DFT results

With PET-OMat-S (machine-learned potential), we obtain for Cs6Au2IBr3 (C2) a formation energy of -1.35 eV per atom.

With LDA, we obtain for HgMg<sub>3</sub>Te<sub>3</sub>Se (Pm, No. 6) a formation energy of -0.72 eV per atom.

With PBEsol, we obtain for lanthanum aluminum gallium oxide (La<sub>2</sub>AlGaO<sub>6</sub>) (R-3, No. 148) a formation energy of -3.08 eV per atom.

Calculations on the Zr-Ga compound ZrGa (P4/mmm, No. 123) with r2SCAN yield a formation energy of -0.58 eV per atom.